DFT results

r2SCAN run on NiSi2 (Fm-3m, No. 225), freestanding 0.62 nm thick membrane with (111) surface orientation, made, 6 atomic layers, Si termination top and bottom, bulk-truncated d_12(Si–Ni) = 0.78 Å, ordered O adatoms (8 nm⁻²) on the top face only, 300 K, I ∥ [10-1] (remark: not checked against measurements) finished: ballistic electrical conductance per unit transverse length = 3.34 G₀/nm, ballistic electrical conductance divided by cross-section area = 0.416 ×10¹⁵ S/m², ratio of ballistic conductance per cross-sectional area to that of the bulk = 0.755, σ/σ_bulk in the constant relaxation time approximation with τ = τ_bulk = 0.743
transition-state theory on rev-vdW-DF2//r2SCAN+rVV10 run on clean cobalt (0001) surface, MoO2Cl2 adsorbed, slab cell with a surface area of 0.84 nm² (remark: this method missed its lab check on desorption) finished: Arrhenius desorption activation energy of the intact molecule at 250 °C = 2.14 eV, log10 of the first-order rate constant for molecular desorption in s⁻¹ at 150 °C = -7.8, log10 of the first-order rate constant for molecular desorption in s⁻¹ at 250 °C = -2.9, log10 of the first-order rate constant for molecular desorption in s⁻¹ at 350 °C = 0.3, log10 of the first-order rate constant for molecular desorption in s⁻¹ at 450 °C = 2.7